DFT results

V_N near the Al₀.₅Ga₀.₅N/GaN(0001) interface, with the Al₀.₅Ga₀.₅N pseudomorphic, 6.0 Å into the Al0.5Ga0.5N from interface 1, the Ga face, (0001), of GaN against Al0.5Ga0.5N, at a site bonded to 2 Al + 2 Ga by hybrid DFT (HSE06) (remark: one site in one model; a metastable level; this method missed its lab check) -> vertical level above valence band of GaN (charge +2 to +1) 1.68 eV, relaxation energy after the vertical transition (charge +2 to +1) 1.08 eV, mass-weighted displacement ΔQ between the charge states (+2/+1) 3.4 amu^½ Å
Ga vacancy near the interface of coherently strained Al₀.₂₅Ga₀.₇₅N on GaN(0001), 1.6 Å into the GaN from interface 2, the N face, (000-1), of GaN against Al0.25Ga0.75N, at a site bonded to 4 N by hybrid DFT (HSE06) (remark: one site in one model; the defect moves or rebonds away from this site; this method missed its lab check) -> vertical level above valence band of GaN (charge +4 to +3) 0.74 eV, relaxation energy after the vertical transition (charge +4 to +3) 0.70 eV, vertical level above valence band of GaN (charge +3 to +4) -0.53 eV, relaxation energy after the vertical transition (charge +3 to +4) 0.57 eV, mass-weighted displacement ΔQ between the charge states (+4/+3) 1.9 amu^½ Å